Calculated properties

Within PBEsol, Al5P3Bi2 (R3m, #160) is found to have an elastic stiffness coefficient c33 of 125.3 GPa, an elastic stiffness coefficient c44 of 25.11 GPa, a Voigt-Reuss-Hill Poisson ratio ν_VRH of 0.297, a longitudinal wave velocity of the polycrystalline aggregate of 4.789 km/s, a speed of sound (shear waves, polycrystal) of 2.573 km/s and a θ_D from elastic constants of 294.8 K.
ZrTi3Si2Ge2 (Pm, #6) was studied in rMS-RPBEl, where its mean density of states in a window of roughly ±0.2 eV centred on E_F equals 0.368 states/eV per atom.